## HfO₂ (space group Pca2₁), Ta atom occupying a Hf lattice site, charge 0, spin 1/2, about C1 symmetry, nucleus: Hf with 7 O at 2.04 to 2.26 Å, 3.38 Å from the atom with the most spin
hybrid DFT (HSE06) results
remark: hardly checked against measurements for such a metal; the electron may be partly the host's own; the isotropic part lacks core polarization
isotropic ¹⁷⁷Hf hyperfine coupling a: 12.6 MHz
axial ¹⁷⁷Hf hyperfine coupling b (A∥ = a + 2b): -0.39 MHz

## amorphous GaZnO_x (Ga/Zn = 2/1), O atom (bonded to 2 Ga and 1 Zn at 1.84 to 1.99 Å) (the lower in coupling of 2 such), sample 4, generated by quenching, no defect introduced
LAK on r²SCAN geometries results
remark: such values missed their lab check; a learned potential made the glass
quadrupole coupling C_Q of ¹⁷O: 3.98 MHz

## N(Si)2(Ga) dangling-bond defect near the interfaces of Si₃N₄ with the polar faces of GaN, GaN(0001)/a-Si₃N₄, Ga face, interface 1, distance 1.3 Å into a-Si₃N₄
DFT (r2SCAN) results
remark: one site in one model; the carrier is trapped on other atoms nearby; involves a charge at which the stack's own anions bond to each other; the same calculation in HSE06 missed its lab check
effective correlation energy U (charge 0): 0.35 eV

## GaN in the NaCl (B1) structure containing 12.5% beryllium and 12.5% hafnium on the metal sites, σ = 0, single SQS configuration, Ga₃₆Be₆Hf₆N₄₈
r²SCAN+rVV10 results
remark: this method missed its lab check
energy relative to the wurtzite phase: 617.2 meV per formula unit

## step MoF* → Mo* + F* on the Si-terminated Mo₃Si(110) surface with a Si precoverage of 14.8 nm⁻², simulation cell of 1.35 nm² in the surface plane
r²SCAN+rVV10//rev-vdW-DF2 results
remark: the same calculation in rev-vdW-DF2 missed its lab check on clean surfaces' barriers; the surface itself rearranges; the layer has a lower arrangement that the search missed; the barrier may be too high, as the path starts above the reactants' lowest state; the saddle has no imaginary mode on a rigid slab; a lower path, on which other bonds change too, may exist
activation barrier from the adsorbed reactant: 0.92 eV

## inward diffusion of O at the Ni/Si-terminated NiSi(010) surface, axes b < a < c, 1.7 O atoms/nm², from its most stable site on the surface to that up to 2.15 Å deep
rev-vdW-DF2 + harmonic transition-state theory results
remark: not checked against measurements; a whole plane shifted sideways, so it may depend on the slab's size; a lower route may have been missed; rough, as the saddle is mainly a motion of other atoms
log10 of the rate constant in s⁻¹ (200 °C): -24.0
log10 of the rate constant in s⁻¹ (300 °C): -17.6
log10 of the rate constant in s⁻¹ (400 °C): -13.0

## reaction Ir(EtCp)(CO)2* → Ir(CO)2* + (EtCp)* on Ir(111) precovered with 5.6 NH per nm², simulation cell of 1.61 nm² in the surface plane
r²SCAN+rVV10//rev-vdW-DF2 results
remark: the same calculation in rev-vdW-DF2 missed its lab check on clean surfaces' barriers; the layer rearranges into a higher form than its reference, and a lower one may exist; an adsorbate's ring lies on the surface, and has nearly left its metal; the layer has a lower arrangement that the search missed; the barrier may be too high, as the path starts above the reactants' lowest state; the search may have missed a lower arrangement of the layer; no saddle, and the path may rise further
energy of the proposed path's top above the adsorbed reactant: 0.90 eV

## reaction CH3OH* → CH3* + OH* on Ru(10-15) precovered with 1.2 dmbd per nm², 1.69 nm² cell, dmbd: 2,3-dimethylbutadiene
harmonic transition-state theory on optB88-vdW//rev-vdW-DF2 results
remark: the same calculation in rev-vdW-DF2 missed its lab check on clean surfaces' barriers
log10 of the forward rate constant in s⁻¹ (200 °C): 0.3
log10 of the forward rate constant in s⁻¹ (300 °C): 2.5
log10 of the forward rate constant in s⁻¹ (400 °C): 4.0
log10 of the backward rate constant in s⁻¹ (300 °C, per site at unit coverages): -11.0
log10 of the reaction probability per collision from the gas (300 °C, if the layer doesn't block it): -5.4

## hydroxylated bixbyite-type Y₂O₃(111) (3.1 bridging OH nm⁻²), band of the bend of OH bonded to three Y (the higher in wavenumber of 2 such; one mode per cell) at the reacting site after the step O-H* + MoO2Cl2 → O-MoO2Cl* + HCl, lateral cell size 1.9 nm²
DFT (PBEsol) results
remark: such values missed their lab check in r2SCAN+rVV10; the product may have lower forms
harmonic wavenumber: 618 cm-1

## amorphous indium gallium zinc oxide with an atomic ratio of In:Ga:Zn = 1:2:1, O atom (bonded to 3 In and 1 Ga; 3.22 Å from the defect) at an O vacancy (charge +2; the missing O was bonded to 1 In, 1 Ga and 1 Zn; nearest metals In at 2.1 Å, Zn at 2.3 Å, Ga at 2.6 Å, Ga at 3.7 Å and Ga at 3.9 Å)
DFT (r2SCAN) results
remark: not checked against measurements; a learned potential made the glass; without the cell's charged background, about 0.2 eV higher per unit of positive charge; with the core hole its sign may differ
initial-state O 1s binding-energy shift (relative to its element's mean in the defect-free film): 0.13 eV
initial-state O 1s binding-energy shift (relative to the same atom without the defect): 0.07 eV

## adsorbate-free InP(110), band of the symmetric Si-C stretch of CH3 bonded to Si (one mode per cell) at the reacting site after the step SiMe3(NMe2) → SiMe3* + NMe2*, lateral cell size 1.5 nm²
DFT (PBEsol) results
remark: the product may have lower forms
harmonic wavenumber: 615 cm-1

## monoclinic ZrO₂ (space group P2₁/c), Cl–vacancy defect pair (Cl(O)–v(O)), charge +2, spin 1/2, on the O site with 3 Zr at a mean 2.09 Å and the O site with 3 Zr at a mean 2.09 Å, about C1 symmetry, nucleus: O with 3 Zr at 2.10 to 2.14 Å, 4.71 Å from the atom with the most spin
DD-PBE0 on HSE06 geometries results
isotropic ¹⁷O hyperfine coupling a: -5.80 MHz
axial ¹⁷O hyperfine coupling b (A∥ = a + 2b): -3.26 MHz
quadrupole coupling eQVzz/h of ¹⁷O: 0.78 MHz
net spin on the atom (in its Voronoi cell): 0.042 electrons